Calculations on monoclinic Rb$_4$GeP$_4$S$_{12}$ (C2/c) with HSEsol yield a calculated band gap of 3.3 eV. When Rb4GeP4S12 (monoclinic) is measured, the band gap is 3.0 eV.